gas-phase ligand exchange NiH(tmeda)Cl + AlH3 → NiH2(tmeda) + AlH2Cl, tmeda: tetramethylethylenediamine / collision-limit rate theory on ωB97M-V//ωB97X-D3(BJ) (remark: not checked against measurements; no saddle was found, and the real rate may be far lower; a ground state's spin is unsure; needs a change of spin, so may be far slower; the pair may be trapped as a complex) / log10 of an upper bound on the reaction probability per collision (400 °C, triplet path, high-pressure limit): -0.1